Simulation summary

When NH3 adsorbed on fluorinated bixbyite Y2O3(111), with 3.1 bridging F per nm² (coverage 0.52 per nm², intact) is calculated with r²SCAN+rVV10, the closest bonding distance of adsorbate N to surface Y is 2.54 Å, the min. d(H···F), H-bond with the adsorbed molecule's N-H as the donor is 1.94 Å and the largest N-H bond length change upon adsorption is 0.010 Å.